Computed values

formula & system & functional & remark & log10 of the site-normalized net reaction rate in s⁻¹ at 150 °C, with competing channels neglected & log10 of the site-normalized net reaction rate in s⁻¹ at 250 °C, with competing channels neglected & log10 of the site-normalized net reaction rate in s⁻¹ at 350 °C, with competing channels neglected & log10 of the site-normalized net reaction rate in s⁻¹ at 450 °C, with competing channels neglected \\
\hline
amorphous TiO₂ film surface with an areal OH density of 4.1/nm² & reaction AcOH → OAc* + H* (by O-H scission; AcOH = acetic acid), 1.46 nm² surface unit cell, gas-phase pressure of 10 Pa & transition-state theory on optB88-vdW//r²SCAN+rVV10 & r2SCAN+rVV10 missed its lab check on sticking probabilities; one patch of a glass that a learned potential made; the product can fall back, so it assumes a further step that takes 1 s; with estimated vibrations & -1.8 & -3.7 & -5.5 & -6.7 \\